Computed values

We ran DFT (LDA) on tetragonal BiPd6Sc [P4/mmm] (remark: doubtful: it includes the strain energy of another functional's geometry) and found that its energy of formation is -0.55 eV per atom. We ran BEEF-vdW on wurtzite-stannite Cu2HgGeS4 [Pmn21] (+1.5% biaxial strain in the (010) plane) and found that its calculated smallest direct gap is 0.164 eV. In the lab, unstrained Cu2HgGeS4 (high-temperature orthorhombic, Pmn21) shows a band gap of 1.6 eV. We ran HSE06+D3(BJ) on trigonal MoS2Se2Te2W2 [P3m1] (remark: doubtful) and found that its calculated smallest direct gap is 0.536 eV. When tetragonal Cd2MgPd5 [I4/mmm] is calculated with DFT-HSE06, the volume is 16.2 Å³ per atom. We ran BEEF-vdW on RuAgCo2Al4 [I4/mmm] and found that its lowest optical phonon at the zone centre (negative if imaginary) is 118.8 cm⁻¹. We ran DFT-r2SCAN on Zr3PO [R3] (R3 order with 62% unlike pairs) and found that its energy of formation is -1.62 eV per atom. When CdSiS [P3m1] is calculated with rev-vdW-DF2, the volume is 22.2 Å³ per atom. We ran DFT-HSE06 on Mn3Pt5 [P2/m] (+1% biaxial strain in the (001) plane, other dimensions held) and found that its net moment is 0.00 μB per atom.